DFT results

HSE06 hybrid DFT run on MnAg2SiS4 (I-42m), spin-parallel state finished: magnetic moment per atom = 0.62 μB/atom
DFT (PBEsol) run on epsilon-SnAg3 (Pmmn), -1% isotropic strain within the (100) plane finished: DOS within ~0.2 eV of E_F = 0.272 states/eV per atom, elastic strain energy = 1.474 meV atom⁻¹, avg. in-plane stress (+ = tension) = -1.311 GPa
EAM (force field) run on NiPt4Fe5 (Pmmm) (remark: without LO-TO splitting) finished: highest Γ-point phonon frequency = 258 cm⁻¹
r2SCAN meta-GGA run on V4Mo3Ru2 (P-3m1), at 4 GPa finished: lattice parameter a = 4.269 Å, c-axis lattice parameter = 7.895 Å, theoretical density = 9.247 g/cm³, mean NN distance = 2.591 Å, minimum first-shell coordination distance d_min of Ru = 2.567 Å, longest Ru–neighbour distance in the first coordination sphere = 3.031 Å